Computed values

- Y2Fe3Ni (R-3m, rhombohedral): r²SCAN states at the Fermi level per eV per atom of its element (Y 4d) 0.40, states at the Fermi level per eV per atom of its element (Fe 3d) 0.75, states at the Fermi level per eV per atom of its element (Ni 3d) 0.49